{"formula": "SrHSeBr", "sg": "C2/m, no. 12", "xc": "optB86b-vdW", "magnetization M [μ_B/atom]": 0.0}
{"formula": "Pb2OF2", "sg": "Ibam, no. 72", "xc": "r²SCAN+rVV10", "magnetization M [μ_B/atom]": 0.0}
{"formula": "Ir4Ba4B3", "sg": "Cm, no. 8", "xc": "r2SCAN", "magnetization M [μ_B/atom]": 0.0}
{"formula": "zinc nitride fluoride (Zn2NF)", "sg": "I-42d, no. 122", "xc": "r²SCAN+rVV10", "magnetization M [μ_B/atom]": 0.0}
{"formula": "AcSb2O4I", "sg": "C2/m, no. 12", "xc": "r²SCAN+rVV10", "magnetization M [μ_B/atom]": 0.0}
{"formula": "SnZnYb", "sg": "P63mc, no. 186", "xc": "r2SCAN", "magnetization M [μ_B/atom]": 0.0}
{"formula": "BaAg2CuSe3", "sg": "P21/m", "xc": "r2SCAN", "magnetization M [μ_B/atom]": 0.0}
{"formula": "TiPbBa2O6", "sg": "R-3m, no. 166", "xc": "r2SCAN", "magnetization M [μ_B/atom]": 0.0}
{"formula": "In3Tl3Sr2", "sg": "P-6m2, no. 187", "xc": "r2SCAN", "magnetization M [μ_B/atom]": 0.0}
{"formula": "W2Sr2O3N3", "sg": "R-3m, no. 166", "xc": "r2SCAN", "magnetization M [μ_B/atom]": 0.0}
{"formula": "Mo2InTl3O8", "sg": "C2, no. 5", "xc": "r²SCAN+rVV10", "magnetization M [μ_B/atom]": 0.0}
{"formula": "aluminum iodide (AlI3)", "sg": "R-3, no. 148", "xc": "HSE06+D3", "magnetization M [μ_B/atom]": 0.0}